First-principles data

compound, space group, method, ΔH_f [eV/atom], experiment
orthorhombic BeIn₂O₄, "Pnma, no. 62", r²SCAN, -2.12, -
Cs2InRhTe2Se2, P-3m1, r2SCAN+rVV10, -0.88, -
hexagonal Nb₃Re₂N₆, "P-6m2, no. 187", r²SCAN, -0.51, -
Rb2NaBi, P63/mmc, r2SCAN+rVV10, -0.51, -
Li6Zr2O7, C2/c, r²SCAN, -2.78, -
monoclinic Ni₈Co₃Mn₃O₁₆, "C2/m, no. 12", r2SCAN+U, -1.43, -
orthorhombic BaTh₂W₆Si₆C₃, "Cmmm, no. 65", r²SCAN, -0.33, -
hexagonal AgCl, "P6₃/mmc, no. 194", rev-vdW-DF2, -0.49, "AgCl (Fm-3m): formation enthalpy = -30.3 kcal/mol, or -0.657 eV/atom (291 K)"